DFT results

According to optB88-vdW//rev-vdW-DF2, the dissociation of adsorbed HCOOH to adsorbed CHOH and O on Mo(110) with 2.3 preadsorbed acetylacetonate ligands per nm² (1.75 nm² cell, acac: acetylacetonate) (remark: the same calculation in rev-vdW-DF2 missed its lab check on clean surfaces' barriers; the layer has a lower arrangement that the search missed; the clean surface's cell may differ in width) has a change in apparent activation energy relative to the clean surface, both measured from the gas phase of 0.19 eV. According to r2SCAN+rVV10, the band of the C-C stretch of CH bonded to two C (mixed with the bend of CH bonded to two C; the highest in wavenumber of 4 such; 2 modes per cell) at the reacting site after the step Si-H* + SiPh(OMe)3 → Si-SiPh(OMe)2* + MeOH on H–Si(100)(2×1) with one Si–H bond per dimer atom (1.2 nm² per periodic cell) (remark: not checked against measurements; the product may have lower forms) has an IR intensity per cell with the field normal to the surface of 0.3 km/mol. At the DFT-r2SCAN level, an N vacancy near the Si3N4/Al0.25Ga0.75N interface, polar faces of Al0.25Ga0.75N (3.4 Å into the amorphous Si3N4 from interface 1, the metal face, (0001), of Al0.25Ga0.75N against Si3N4, total charge +1, reaction: the N vacancy + H2 → 2 H on its cations) (remark: one path at one site in one model; only H's modes are counted; not checked against measurements) shows a zero-point energy of the transition state minus that of the reactant state, with hydrogen of 0.004 eV, a zero-point vibrational energy (ZPVE) correction to the forward barrier height, deuterium case of 0.003 eV, a ZPE(transition state) − ZPE(final state) for hydrogen of -0.060 eV, a ZPE(transition state) − ZPE(final state) for deuterium of -0.042 eV, a ΔZPE of reaction for H of 0.064 eV and a difference in zero-point energy between products and reactants, with deuterium of 0.045 eV. At the r2SCAN with semicore states level, an O atom (bonded to 1 In and 2 Ga at 1.86 to 2.13 Å) in amorphous In-Ga-Zn oxide (In:Ga:Zn = 1:4:1) (defect-free, quenched sample 8) (remark: such values missed their lab check; a learned potential made the glass) shows a nuclear quadrupole coupling constant C_Q of ¹⁷O of 5.81 MHz.